First-principles data

When Ge₂SeS₂ (space group Cc) is calculated with DFT (PBEsol), the frequency of the lowest Γ-point optical mode (negative values denote imaginary frequencies) is 36.49 cm⁻¹, the ε∞ (isotropic average) is 6.681 and the n_avg (long-wavelength limit, mean over directions) is 2.585.